Simulation summary

Compound, Symmetry, Method, Excess enthalpy over a mechanical mixture of R-3m Sb2SeTe2 and R-3m Bi2SeTe2 [meV atom⁻¹]
BiSbSeTe2, P2/m, HSE06+D3, 2.392